First-principles data

- rutile SnO2, bismuth atom occupying a tin lattice site (Bi_{Sn}), charge 0, spin 1/2, about D2h symmetry, nucleus: Sn with 6 O at 2.04 to 2.07 Å, 3.76 Å from the atom with the most spin, mean of 4 alike: DD-PBE0 on HSE06 geometries (remark: the isotropic part lacks core polarization) isotropic ¹¹⁹Sn hyperfine coupling a -119 MHz, axial ¹¹⁹Sn hyperfine coupling b (A∥ = a + 2b) -2.82 MHz